formula & case & functional & remark & result \\
\hline
H3PO4-induced scission of the Ge–O linkage of Ge(OH)3-OH in the aqueous phase & 3 further explicit waters, etchant at 1 mol/L, associative path & PBE0-D3(BJ)/SMD//B3LYP-D4 & this method missed its lab check; the change with temperature is unreliable & log10 of the pseudo-first-order Eyring rate constant per bond in s⁻¹ at 80 °C and 1 mol/L etchant 6.2; log10 of the pseudo-first-order Eyring rate constant per bond in s⁻¹ at 160 °C and 1 mol/L etchant 5.5 \\
F⁻ attack on a Ge(OH)2F-OGe(OH)3 cluster representing GeO2 with Ge–O bond rupture in aqueous medium & 3 further explicit waters, etchant at 1 mol/L, associative path & r2SCAN-D4/SMD//B3LYP-D4 & this method missed its lab check; the change with temperature is unreliable & log10 of the pseudo-first-order Eyring rate constant per bond in s⁻¹ at 80 °C and 1 mol/L etchant 6.7 \\
HF-mediated Si–Ge bond hydrolysis in SiH2(GeH3)–GeH3 (SiGe cluster model) in water & 3 further explicit waters, etchant at 1 mol/L, direct path with no adduct & PBE0-D3(BJ)/SMD//B3LYP-D4 & this method missed its lab check; the change with temperature is unreliable; ωB97M-V's barriers for Ge and SiGe are far above those from measured etch rates & log10 of the pseudo-first-order Eyring rate constant per bond in s⁻¹ at 80 °C and 1 mol/L etchant -6.8 \\
aqueous cleavage of the Si-Si bond of Si(AsH2)(SiH3)(OH)-SiH3 (a cluster model of silicon with arsenic) by water & 3 further explicit waters, in pure water, direct path with no adduct & LC-ωPBE-D3(BJ)/SMD//B3LYP-D4 & this method missed its lab check; the change with temperature is unreliable & log10 of the per-bond transition state theory rate in s⁻¹ at 80 °C in pure H2O -6.7; log10 of the per-bond transition state theory rate in s⁻¹ at 160 °C in pure H2O -4.7 \\
reaction in which water breaks the Si-H bond of aqueous Si(OH)3-H & 3 further explicit waters, in pure water, associative path & DLPNO-CCSD(T)/CBS//B3LYP-D4 plus ωB97M-V/SMD solvation & this method missed its lab check; the change with temperature is unreliable & log10 of the per-bond transition state theory rate in s⁻¹ at 80 °C in pure H2O -5.4; log10 of the per-bond transition state theory rate in s⁻¹ at 160 °C in pure H2O -3.6 \\
the aqueous cleavage of the Al-N bond of Al(OH)2(H2O)-NHAl(OH)2(H2O) (a cluster model of AlN) by HF with H3O⁺ & 3 further explicit waters, etchant at 1 mol/L, its parts already together, a path on which the metal first binds the new group & LC-ωPBE-D3(BJ)/SMD//B3LYP-D4 & this method missed its lab check; the change with temperature is unreliable; the metal has fewer neighbors than in many solids, so may react far more easily than its film; the metal may hold too few waters; ωB97M-V's barriers on metals are below measured ones; forms with a further bridge, which can be much lower, were left out & lg(k/s⁻¹) per bond from Eyring theory at 80 °C and c(preassociated etchant) = 1 mol/L 0.8 \\
the aqueous cleavage of the Si-H bond of Si(OSiH3)3-H (a cluster model of silicon's native oxide) by water (helped by ethylenediamine) & 3 further explicit waters, etchant at 1 mol/L, associative path & LC-ωPBE-D3(BJ)/SMD//B3LYP-D4 & this method missed its lab check; the change with temperature is unreliable & log10 of the pseudo-first-order Eyring rate constant per bond in s⁻¹ at 80 °C and 1 mol/L etchant 1.4 \\
SiON wet-etch step in which HF cleaves the Si-O bond of the model cluster Si(OSiH3)2(NH2)-OSiH3 in water & 3 further explicit waters, etchant at 1 mol/L, associative path & LC-ωPBE-D3(BJ)/SMD//B3LYP-D4 & this method missed its lab check; the change with temperature is unreliable; probably overstates the barrier, as another protonated group would leave first & log10 of the pseudo-first-order Eyring rate constant per bond in s⁻¹ at 80 °C and 1 mol/L etchant 6.3 \\
hydrolytic cleavage of the Si-Si bond of Si(SiH3)2(OH)-SiH3 in liquid water (cluster model for Si) & 6 further explicit waters, in pure water, associative path & r2SCAN-D4/SMD//B3LYP-D4 & this method missed its lab check; the change with temperature is unreliable & log10 of the per-bond transition state theory rate in s⁻¹ at 80 °C in pure H2O -1.3; log10 of the per-bond transition state theory rate in s⁻¹ at 160 °C in pure H2O -0.6 \\
Zr–O bond cleavage in Zr(OH)3-OZr(OH)3 (a cluster model of ZrO2) by HCl in aqueous solution & 3 further explicit waters, etchant at 1 mol/L, its parts already together, a path on which the metal first binds the new group & PBE0-D3(BJ)/SMD//B3LYP-D4 & this method missed its lab check; the change with temperature is unreliable; the metal has fewer neighbors than in many solids, so may react far more easily than its film; the metal may hold too few waters; ωB97M-V's barriers on metals are below measured ones; forms with a further bridge, which can be much lower, were left out & lg(k/s⁻¹) per bond from Eyring theory at 80 °C and c(preassociated etchant) = 1 mol/L 6.7 \\
Si–O bond cleavage in Si(OH)2F-OSi(OH)3 (a cluster model of SiO2) by H3PO4 in aqueous solution & 3 further explicit waters, etchant at 1 mol/L, associative path & ωB97M-V/C-PCM//B3LYP-D4 & this method missed its lab check; the change with temperature is unreliable & log10 of the pseudo-first-order Eyring rate constant per bond in s⁻¹ at 80 °C and 1 mol/L etchant 3.2; log10 of the pseudo-first-order Eyring rate constant per bond in s⁻¹ at 160 °C and 1 mol/L etchant 2.6 \\
In–O bond cleavage in In(OH)2(H2O)-OIn(OH)2(H2O) (a cluster model of In2O3) by H3PO4 in aqueous solution & 3 further explicit waters, etchant at 1 mol/L, a path on which the metal first binds the new group & r2SCAN-D4/SMD//B3LYP-D4 & this method missed its lab check; the change with temperature is unreliable; the metal has fewer neighbors than in many solids, so may react far more easily than its film; the metal may hold too few waters; ωB97M-V's barriers on metals are below measured ones; forms with a further bridge, which can be much lower, were left out & log10 of the pseudo-first-order Eyring rate constant per bond in s⁻¹ at 80 °C and 1 mol/L etchant 8.1; log10 of the pseudo-first-order Eyring rate constant per bond in s⁻¹ at 160 °C and 1 mol/L etchant 9.0 \\